Calculated properties

| compound | symmetry | case | theory | result |
|---|---|---|---|---|
| bixbyite In2O3 | Ia-3 | Tc on In's site, charge +3, spin 1/2, on the In site with 6 O at a mean 2.19 Å, about C2 symmetry, nucleus: In with 5 O at 2.12 to 2.18 Å, 3.49 Å from the atom with the most spin, mean of 2 alike | DD-PBE0 on HSE06 geometries | C<sub>Q</sub>(¹¹⁵In) 229 MHz; atomic spin population (Voronoi partitioning) 0.002 electrons |
| Ga1 In1 O4 Zn1 | #10 | gallium-site iridium, Ga and Zn ordered in rows, charge 0, spin 1, about Cs symmetry, nucleus: In with 6 O at 2.16 to 2.25 Å, 3.72 Å from the atom with the most spin | hybrid DFT (HSE06) | C<sub>Q</sub>(¹¹⁵In) 207 MHz; nuclear quadrupole coupling asymmetry η 0.50; atomic spin population (Voronoi partitioning) 0.000 electrons |